Calculations on VO3H3 in #2 with r2SCAN+U yield a calculated minimum direct band gap of 1.08 eV.

With r2SCAN meta-GGA, we obtain for Sr2Au5Sn2 in C2/m a density of states at the Fermi energy including spin-orbit interaction of 0.37 per eV per atom.

With r2SCAN+rVV10, we obtain for Zn2CdK2Te4 in #12 a principal component of the electric field gradient at the zinc site of -2.58 ×10²¹ V/m², a η of the EFG at Zn of 0.40, an abs(CQ) for Zn of 7.62 MHz and a frequency of the uppermost Zn NQR line of 2.22 MHz.

Calculations on Sn2Au5Ge2 in #12 with r2SCAN meta-GGA yield an average Bader volume of Au of 24.1 Å^3, an average Bader volume of Sn of 21.3 Å^3 and an average Bader volume of Ge of 16.9 Å^3.